a-SiO2 (free OH areal density 1.4 nm⁻²), one impact of a neutral 5 eV F atom, incident along the normal, aimed at a point 0.1 Å from the highest Si atom, on a line that passes 1.28 Å from O at the top and 1.96 Å from H 0.1 Å above the top, slab at 0 K, depths below the host's highest atom, negative above it | r2SCAN molecular dynamics (remark: one trajectory, not a mean; a learned potential made the glass) | nearest-neighbor distance of the projectile at t = 85 fs: 1.49 Å | nearest-neighbor distance of the projectile at t = 125.5 fs: 1.61 Å | nearest-neighbor distance of the projectile at t = 184.7 fs: 1.57 Å | nearest-neighbor distance of the projectile at t = 263.8 fs: 1.50 Å | nearest-neighbor distance of the projectile at t = 304.3 fs: 1.49 Å | nearest-neighbor distance of the projectile at t = 385.3 fs: 1.59 Å
ZrO2 (Pca2₁), biaxial strain 0% in the (011) film plane, domain-wall-free switching through Pbcm with oxygen anions penetrating the cation planes | HSE06 on r2SCAN+rVV10 geometries (remark: not checked against measurements) | ferroelectric switching energy barrier: 165.3 meV per formula unit
Mo2C in #60, Ca diffusion via vacancies, Mo-site substitution plus Mo vacancy, a < c < b cell convention | r2SCAN (remark: not checked against measurements; activation energies built on it missed their lab check) | migration energy along [001]: 3.67 eV | in-plane (010) migration barrier, upper bound: 3.75 eV | upper bound on the 3D migration barrier: 3.90 eV | highest transition-state energy among the impurity hops, referenced to the ground-state impurity–vacancy complex: 2.83 eV
Ti3AlC(001)/m-HfO2(001)/Ti3AlC(001) stack, O atom (bonded to 2 Hf at 1.97 to 2.04 Å and 1 La at 2.41 Å; bonded to the added La; 2.7 Å into the monoclinic HfO2(001) from the electrode's outer plane) at La on Ti's site (0.5 Å outside the electrode's outer plane) in a stack | r2SCAN (remark: one small model of the interface; atoms move off their sites; the stack's own moments are left out) | O Bader charge (ground state): -1.37 e | on-site electron population difference, core-hole state minus ground state, in bands within ~1 eV of E_F: 0.00